First-principles data

| formula | symmetry | system | method | result |
|---|---|---|---|---|
| Ti7N8 | R3m | H at an interstitial site (H_i) | r²SCAN | binding energy of a single interstitial H atom 0.76 eV; volume change on inserting one H atom -0.2 Å³; difference in total cell magnetic moment (with minus without one interstitial H atom) 0.00 μ_B |
| CsCl-type ZrOs | - | (110)-oriented surface | r²SCAN | surface energy γ 2.53 J/m^2 |
| Pt4Cu | I4/m | (100)-oriented surface, sites: 1 | RPA, on RPBE's structures | E_ads(S) from the RPA -2.23 eV |
| MgAl2SiP4 | I-42m | (103)-oriented surface | r²SCAN | surface energy γ 1.05 J/m^2 |
| Zn2AuAlTe4 | I-42m | H at an interstitial site (H_i) | r²SCAN, against HSE06's band edges | donor ionization energy 0.81 eV; E_A − E_V 0.85 eV; energy separation between the deepest defect level and the nearest band edge 0.81 eV; E_f(H_i⁺, E_F = E_VBM) 1.08 eV |
| Ni3V2O8 | P21/c | - | HSE06 (on a learned potential's structures, which DFT didn't relax again where its forces were small, with any size correction from that potential's own relaxations, and in HSE06's lattice) | HSE06 migration barrier of interstitial Cu along the lowest-energy path 1.85 eV |
| Ni4Zn2AlGe | P4/mmm | - | r²SCAN | density ρ 8.24 g/cm³; formation energy with respect to competing phases 21 meV/atom; cohesive energy of the solid 3.95 eV/atom; density of states at the Fermi energy 0.48 per eV per atom |
| CsTi3Sb4Te | P6/mmm | - | r²SCAN+rVV10 | density ρ 5.72 g/cm³; formation energy with respect to competing phases 109 meV/atom; cohesive energy of the solid 3.82 eV/atom; density of states at the Fermi energy 0.38 per eV per atom |